First-principles data

monoclinic Rb4Re2O9 in C2, No. 5; r²SCAN; formation energy -1.99 eV per atom